1. amorphous phase of La$_{2}$Si$_{2}$O$_{7}$, reaction La-O + HCl → La-Cl + H-O of one molecule with one La-O bond, at one representative 2.46 Å La–O bond, attacked La coordinated by 6 O, leaving O by 1 Si and 2 La at 120° and 132° to that bond: PBE0-D3(BJ) on r2SCAN+rVV10 geometries (remark: a learned potential made the glass; the molecule falls apart with no barrier) computed gap of the cell at Γ (in the product) 6.67 eV
2. rutile (O$_{2}$Ti), (F$_{\mathrm{O}}$ + F$_{\mathrm{O}}$) complex, charge +1, spin 1/2, about C1 symmetry, nucleus: O with 3 Ti at 1.88 to 2.03 Å, 2.03 Å from the atom with the most spin: DD-PBE0 on HSE06 geometries (remark: this charge is never the stable one; the sign means little, as η is near 1) quadrupole coupling eQVzz/h of ¹⁷O 1.15 MHz
3. α-cristobalite SiO$_{2}$(101) surface with 4.9 single silanol groups per nm², loss peak (mostly the O-H stretch of OH bonded to Zr; the higher in wavenumber of 2 such) in the infrared difference spectrum (after less before, reacting groups only, field normal to the surface, 20 cm-1 line width) of the step Zr-O-H* + Hf(NMe2)4 → Zr-O-Hf(NMe2)3* + HNMe2 (earlier: ZrCl4 binds at O-H and loses Cl as HCl, then H2O replaces the grafted group's Cl with OH, releasing HCl (three times)), 1.6 nm² surface cell: r2SCAN+rVV10 (remark: such values missed their lab check in r2SCAN+rVV10; the product may have lower forms) harmonic wavenumber 3917 cm-1
4. first intermediate in the aqueous cleavage of the Si-O bond of SiF2-O in the ring SiF2O(SiH2O) (a cluster model of strained SiO2) by H3PO4, 3 further explicit waters, etchant at 1 mol/L, associative path; at this point: adduct: ωB97M-V/SMD//B3LYP-D4 Si-O Wiberg bond order (bond to the leaving group) 0.65, intrinsic atomic orbital charge on the central Si 1.98 e, intrinsic atomic orbital charge on the leaving O -1.02 e
5. monoclinic HfO$_{2}$ in P2$_{1}$/c, no. 14, (Nb$_{\mathrm{Hf}}$ + Si$_{\mathrm{Hf}}$) complex, net spin moment: 0 μB for charge +1, 1 μB for charge 0: HSE06 (remark: such barriers missed their lab check, and real ones can be far lower) classical capture barrier from the configuration-coordinate curves (electron capture at charge +1) 0.16 eV, Marcus capture barrier (electron capture at charge +1) 0.14 eV
6. atomic H adsorbed on Al-terminated γ-TiAl(110) precovered with 17.5 Al per nm², 1.37 nm² cell: r2SCAN+rVV10//rev-vdW-DF2 (remark: the same calculation in rev-vdW-DF2 missed its lab check on clean surfaces; the slab's lower magnetic state isn't used) formation energy (against H2(g)) -0.14 eV, change in adsorption energy from the clean surface (positive if weaker) 0.50 eV
7. AlN(10-10), with one F on each top Al and one H on each top N, Cl atom (in BCl2; bonded to B; one of 2 alike) of reacted BCl3 (split into BCl2F (with F from the slab, with no bond to the surface) and Cl (on Al)), θ = 1.08 nm⁻²: PBEsol ΔSCF on r2SCAN+rVV10 geometries (remark: its lab check passed, but had no case like this; other products may be lower) core-level Cl 2p3/2 binding energy (from the vacuum level of the adsorbate-free surface, calibrated to one measured line) 206.34 eV
8. gaseous Ho(C12H19N2)3 (C12H19N2 has SMILES CC(C)N=C(C#CC1CC1)[N-]C(C)C), corresponding to the crystal of space group P$\bar{1}$ with a primitive cell of 2 formula units, using an ordered model of the disorder: rev-vdW-DF2 dipole moment 1.33 D, mean Ho-N bond length 2.355 Å
9. SiHI2 adsorbed on Si-terminated IrSi(011) (axes b < a < c) precovered with 2.5 CH2CHCH2 per nm², supercell area of 1.57 nm²: optB88-vdW//rev-vdW-DF2 (remark: the same calculation in rev-vdW-DF2 missed its lab check on clean surfaces; the layer rearranges into a higher form than its reference, and a lower one may exist; an adsorbed state may be short-lived) change in adsorption energy from the clean surface (positive if weaker) 0.32 eV
10. bare Ru(0001), band of the antisymmetric deformation of CH3 bonded to Ru and Si (the lower in wavenumber of 2 such; 2 modes per cell) at the reacting site after the step SiHMe3 → SiMe3* + H*, 1.0 nm² cell: r2SCAN+rVV10 (remark: not checked against measurements; the product may have lower forms) infrared intensity (per cell, field normal to the surface) 1.8 km/mol
11. gas-phase reaction between WF$_{6}$ and GeH$_{3}$ yielding WF$_{5}$ and GeH$_{3}$F by abstraction: ωB97M-V//ωB97X-D3(BJ) Eckart tunneling factor at the highest transition state (100 °C) 1.2, Eckart tunneling factor at the highest transition state (200 °C) 1.1, Eckart tunneling factor at the highest transition state (300 °C) 1.1, Eckart tunneling factor at the highest transition state (400 °C) 1
12. gaseous TiCl(OH), name: chloro(hydroxo)titanium: G0W0@ωB97X-D3(BJ)//ωB97X-D3(BJ) (remark: not checked against measurements) binding energy of occupied level 1 (counted from the highest, with levels of like energy grouped) 7.6 eV, binding energy of occupied level 2 (counted from the highest, with levels of like energy grouped) 9.0 eV, binding energy of occupied level 3 (counted from the highest, with levels of like energy grouped) 11.4 eV, binding energy of occupied level 4 (counted from the highest, with levels of like energy grouped) 12.1 eV, binding energy of occupied level 5 (counted from the highest, with levels of like energy grouped) 12.3 eV, binding energy of occupied level 6 (counted from the highest, with levels of like energy grouped) 17.1 eV
13. C in Fd-3m, Se on C's site, charge -1, spin 1/2, about Cs symmetry, nucleus: Se with 4 C at 1.84 to 1.87 Å, part of the defect and with the most spin: PBEsol on HSE06 geometries (remark: this charge is never the stable one; probably depends on the cell's size) net spin on the atom (in its Voronoi cell) 0.165 electrons
14. O vacancy with added F near the Al$_{2}$O$_{3}$/Ge(001) interface, 0.4 Å inside the amorphous Al$_{2}$O$_{3}$ layer from interface 1, the top (001) Ge face: r2SCAN (remark: one site in one model; includes a wider rearrangement of the stack; its depth differs with its charge; not checked against measurements) binding energy (positive if bound) relative to a free F atom (Fermi level at the CBM of Ge) 4.73 eV
15. (2×1)-reconstructed Si(100) surface with one Si–OH and one Si–H per dimer, all Si–OH on the same side of the row, N atom (in C16H41HfN4; bonded to 2 C and Hf; one of 3 alike) of reacted Hf(NEt2)4 (turned into C16H41HfN4 (with H from the slab, on O)), θ = 0.42 nm⁻²: PBEsol ΔSCF on r2SCAN+rVV10 geometries (remark: its lab check passed, but had no case like this; the surface is metastable, as it has a lower form; other products may be lower) core-level N 1s binding energy (from the vacuum level of the adsorbate-free surface, calibrated to one measured line) 402.22 eV
16. hydroxylated α-Al$_{2}$O$_{3}$(1$\bar{1}$02) (4.1 terminal OH/nm², 4.1 bridging OH/nm²), band of the antisymmetric Si-C stretch of CH3 bonded to Si (mixed with the rock of CH3 bonded to Si; one mode per cell) at the reacting site after the step O-H* + SiMe3(NMe2) → O-SiMe3* + HNMe2, 1.2 nm² surface cell: PBEsol (remark: not checked against measurements; the product may have lower forms) infrared intensity (per cell, field normal to the surface) 0.2 km/mol
17. diffusive transport of zirconium along the Cu(111)/TiN(111) coincidence interface (TiN terminated by N), coincidence-site match of 4:3 surface cells, θ = 30°, TiN strain -2.4%, -2.4%: RPBE (remark: the same calculation in r2SCAN missed its lab check; an idealized interface; may depend on the cell's width) migration barrier of the Zr interstitial or interstitialcy (along [-101]) 1.58 eV, migration barrier of the Zr interstitial or interstitialcy (along [1-21]) 1.58 eV
18. a-GaZnO (Ga:Zn = 1:5), O atom (bonded to 1 Ga and 3 Zn; 3.58 Å from the defect) at interstitial H (charge -1; as H on metal; nearest metals Zn at 1.6 Å, Zn at 1.8 Å, Zn at 3.0 Å, Zn at 3.0 Å and Zn at 3.2 Å): r2SCAN (remark: not checked against measurements; a learned potential made the glass; usually not the lowest form at this charge; without the cell's charged background, about 0.2 eV higher per unit of positive charge; with the core hole its sign may differ) initial-state O 1s binding-energy shift (relative to its element's mean in the defect-free film) 0.37 eV, initial-state O 1s binding-energy shift (relative to the same atom without the defect) -0.09 eV
19. wurtzite GaN in P6$_{3}$mc, no. 186, Li$_{\mathrm{Ga}}$ center, charge state 0, 2 unpaired spins, defect concentration 1e20 cm⁻³, isotropic average: r2SCAN + T-matrix and Boltzmann transport (remark: this method missed its lab check; leaves out scattering by the defect's spin or reorientation; the change in the bonds probably reaches beyond the atoms calculated; sensitive to a small gap between the defect's levels) reduction of the lattice thermal conductivity at 300 K 63 %, added thermal resistivity at 300 K 6.9 m K/kW
20. H interstitial close to the Ge(001)/HfO$_{2}$ interface, 0.2 Å into the amorphous HfO2 from interface 1, the upper (001) face of Ge against HfO2, bonded to 1 O at charge +1, bonded to 1 O at charge -1: HISS (remark: one site in one model; one charge is only metastable; includes a wider rearrangement of the stack; the H stays a proton, with its electrons on the stack's own atoms; not converged with the cell's size; the same calculation in HSE06 missed its lab check) transition level above valence band of Ge (+1/0) 1.23 eV
21. iron interstitial in amorphous InGaZnO$_{4}$, charge state +3, averaged over cells: r2SCAN (remark: not checked against measurements; a learned potential made the glass) barrier to migrate 10 Å from its lowest site 2.58 eV
22. reaction CF$_{3}$C(O)$_{2}$CHC(CF$_{3}$)O* → hfac* + O* on Ir(100), hfac: hexafluoroacetylacetonate: harmonic transition-state theory on rev-vdW-DF2 (remark: this method missed its lab check on barriers) log10 of the forward rate constant in s⁻¹ (200 °C) 9.3, log10 of the forward rate constant in s⁻¹ (300 °C) 9.8, log10 of the forward rate constant in s⁻¹ (400 °C) 10.2, log10 of the backward rate constant in s⁻¹ (300 °C, per site at unit coverages) 3.6
23. BCl$_{3}$ adsorbate on a hydroxylated monoclinic ZrO$_{2}$(001) surface with a bridging OH coverage of 7.5 per nm², molecular adsorption, coverage 0.93 nm⁻²: HSE06-D3//r2SCAN+rVV10 (remark: not checked against measurements) adsorption energy (negative if bound) -2.16 eV
24. MgZnO2 (Pmc21) with Ta on 6.25% of the Mg sites (1.3×10²¹ cm⁻³), ordered alloy, periodic array of neutral dopants, at the undoped r2SCAN lattice, site symmetry 1, no spin-orbit coupling: TASK on r2SCAN geometries (remark: not checked against measurements; another form is close in energy, and other methods may prefer it) shift on doping of the lowest level into which the valence band edge splits -0.188 eV, spectral weight of the lowest level into which the valence band edge splits 21 %, shift on doping of the second-lowest level into which the valence band edge splits 0.040 eV, spectral weight of the second-lowest level into which the valence band edge splits 53 %